GGA-PBEsol gives ordered Sn0.5Si0.375Ge0.125 (No. 156) an energy of mixing from SnGe and SnSi in the P63/mmc structure of 2.992 meV/atom.